First-principles data

[r²SCAN+SOC] NiAuIn2 (space group P-3m1), (11-20) surface, 4.2 Å film: average DOS within approximately ±0.2 eV of the Fermi level = 0.606 states/eV per atom
[r2SCAN meta-GGA] PdSe2 (space group Pa-3), Be substituting for Pd, 1 in 8: length of lattice vector a = 6.204 Å, average distance from the impurity site to the 6 nearest atoms = 2.524 Å, lattice volume change on a per-atom basis = -1.544 %